First-principles data

## ordered Sc0.5In0.5N (R-3m), -3.6% biaxial strain in the (0001) plane
optB88-vdW results
remark: without LO-TO splitting
highest zone-center phonon frequency: 615 cm-1

## ordered Zr0.5Ti0.5N (P4/mmm), -1.6% biaxial strain in the (001) plane
PET-OMAD-S (machine-learned potential) results
remark: without LO-TO splitting
highest zone-center phonon frequency: 623 cm-1